Simulation summary

| Compound | Case | Functional | Remark | Result |
|---|---|---|---|---|
| gas-phase protolysis Ru(CH2CHCH2)2(cod) + CH3OH → Ru(CH2CHCH2)(CH3O)(cod) + CH3CHCH2 | cod: 1,5-cyclooctadiene | transition-state theory with Eckart tunneling on ωB97M-V//ωB97X-D3(BJ) | this method missed its lab check on rates | log10 of the reaction probability per collision (100 °C, high-pressure limit) -17.4; log10 of the reaction probability per collision (200 °C, high-pressure limit) -14.9; log10 of the reaction probability per collision (300 °C, high-pressure limit) -13.2; log10 of the reaction probability per collision (400 °C, high-pressure limit) -12.0 |
| the gas-phase protolysis Hf(CH3O)4 + HI → Hf(CH3O)3I + CH3OH | - | transition-state theory with Eckart tunneling on ωB97M-V//ωB97X-D3(BJ) | this method missed its lab check on rates; overstated, as the saddle lies below the reactants | log10 of the reaction probability per collision (100 °C, high-pressure limit) -2.7; log10 of the reaction probability per collision (200 °C, high-pressure limit) -2.9; log10 of the reaction probability per collision (300 °C, high-pressure limit) -3.0; log10 of the reaction probability per collision (400 °C, high-pressure limit) -3.1 |
| abstraction reaction Co(TMEDA)Cl2 + OH -> Co(CH3N(CH2)CH2CH2N(CH3)CH3)Cl2 + H2O (gas phase) | tmeda: tetramethylethylenediamine | transition-state theory with Eckart tunneling on ωB97M-V//ωB97X-D3(BJ) | not checked against measurements; spin-contaminated; a far lower saddle may exist; overstated, as the saddle lies below the reactants | log10 of the reaction probability per collision (100 °C, high-pressure limit) -1.2; log10 of the reaction probability per collision (200 °C, high-pressure limit) -1.9; log10 of the reaction probability per collision (300 °C, high-pressure limit) -2.4; log10 of the reaction probability per collision (400 °C, high-pressure limit) -2.7 |
| gas-phase reaction Mo((CH3)3CN)2(N(CH3)2)2 + SiH3OH → Mo((CH3)3CN)2(N(CH3)2)(OSiH3) + HN(CH3)2 | second reactant: a molecular model of a lone silanol, in its smallest model; surface modeled: silica | transition-state theory with Eckart tunneling on ωB97M-V//ωB97X-D3(BJ) | not checked against measurements; overstated, as the saddle lies below the reactants | log10 of the reaction probability per collision (100 °C, high-pressure limit) -5.7; log10 of the reaction probability per collision (200 °C, high-pressure limit) -5.9; log10 of the reaction probability per collision (300 °C, high-pressure limit) -6.1; log10 of the reaction probability per collision (400 °C, high-pressure limit) -6.2 |
| abstraction Ta(CH3)3Cl2(g) + GeH3(g) → Ta(CH3)3Cl(g) + GeH3Cl(g) | - | transition-state theory with Eckart tunneling on ωB97M-V//ωB97X-D3(BJ) | not checked against measurements; a structure keeps a stray imaginary mode; strong spin-orbit coupling is left out | log10 of the reaction probability per collision (100 °C, high-pressure limit) -7.4; log10 of the reaction probability per collision (200 °C, high-pressure limit) -6.8; log10 of the reaction probability per collision (300 °C, high-pressure limit) -6.3; log10 of the reaction probability per collision (400 °C, high-pressure limit) -6.0 |
| abstraction TaCl5(g) + GeH3(g) → TaCl4(g) + GeH3Cl(g) | - | transition-state theory with Eckart tunneling on ωB97M-V//ωB97X-D3(BJ) | not checked against measurements; overstated, as the saddle lies below the reactants; strong spin-orbit coupling is left out | log10 of the reaction probability per collision (100 °C, high-pressure limit) -1.5; log10 of the reaction probability per collision (200 °C, high-pressure limit) -2.1; log10 of the reaction probability per collision (300 °C, high-pressure limit) -2.5; log10 of the reaction probability per collision (400 °C, high-pressure limit) -2.7 |
| abstraction RuCl4(g) + CH3(g) → RuCl3(g) + CH3Cl(g) | - | transition-state theory with Eckart tunneling on ωB97M-V//ωB97X-D3(BJ) | not checked against measurements; a ground state's spin is unsure; needs a change of spin, so may be far slower; another path, which needs no crossing of spins, may set the rate; overstated, as the saddle lies below the reactants | log10 of the reaction probability per collision (100 °C, quartet path, high-pressure limit) 0.0; log10 of the reaction probability per collision (200 °C, quartet path, high-pressure limit) -0.1; log10 of the reaction probability per collision (300 °C, quartet path, high-pressure limit) -0.3; log10 of the reaction probability per collision (400 °C, quartet path, high-pressure limit) -0.6 |
| abstraction MoO2F2(g) + SiCl3(g) → MoO2F(g) + SiCl3F(g) | - | transition-state theory with Eckart tunneling on ωB97M-V//ωB97X-D3(BJ) | not checked against measurements; overstated, as the saddle lies below the reactants | log10 of the reaction probability per collision (100 °C, high-pressure limit) -6.2; log10 of the reaction probability per collision (200 °C, high-pressure limit) -6.2; log10 of the reaction probability per collision (300 °C, high-pressure limit) -6.1; log10 of the reaction probability per collision (400 °C, high-pressure limit) -6.0 |
| gas-phase protolysis Sc(Me-amd)Cp2 + HCOOH → Sc(Me-amd)(HCOO)Cp + CpH | Me-amd: N,N'-dimethylacetamidinate | transition-state theory with Eckart tunneling on ωB97M-V//ωB97X-D3(BJ) | this method missed its lab check on rates | log10 of the reaction probability per collision (100 °C, high-pressure limit) -9.0; log10 of the reaction probability per collision (200 °C, high-pressure limit) -8.4; log10 of the reaction probability per collision (300 °C, high-pressure limit) -7.9; log10 of the reaction probability per collision (400 °C, high-pressure limit) -7.6 |
| gas-phase addition MoO2(acac)2 + BCl3 → MoO(BCl2O)(acac)2Cl | acac: acetylacetonate | transition-state theory with Eckart tunneling on ωB97M-V//ωB97X-D3(BJ) | not checked against measurements; overstated, as the saddle lies below the reactants; may be far slower at low pressure | log10 of the reaction probability per collision (100 °C, high-pressure limit) -5.8; log10 of the reaction probability per collision (200 °C, high-pressure limit) -6.0; log10 of the reaction probability per collision (300 °C, high-pressure limit) -6.1; log10 of the reaction probability per collision (400 °C, high-pressure limit) -6.2 |
| the gas-phase insertion GeCl4 + GeH2 → GeH2ClGeCl3 | - | transition-state theory with Eckart tunneling on ωB97M-V//ωB97X-D3(BJ) | this method missed its lab check on rates; overstated, as the saddle lies below the reactants; may be far slower at low pressure | log10 of the reaction probability per collision (100 °C, high-pressure limit) -3.9; log10 of the reaction probability per collision (200 °C, high-pressure limit) -4.0; log10 of the reaction probability per collision (300 °C, high-pressure limit) -4.0; log10 of the reaction probability per collision (400 °C, high-pressure limit) -4.0 |
| gas-phase reaction of (η5-C5H5)Rh(CO)2 with CH3CH2OH to form Rh(CH3CH2O)(CO)2 and C5H6 | - | transition-state theory with Eckart tunneling on ωB97M-V//ωB97X-D3(BJ) | this method missed its lab check on rates | log10 of the reaction probability per collision (100 °C, high-pressure limit) -21.2; log10 of the reaction probability per collision (200 °C, high-pressure limit) -17.7; log10 of the reaction probability per collision (300 °C, high-pressure limit) -15.7; log10 of the reaction probability per collision (400 °C, high-pressure limit) -14.2 |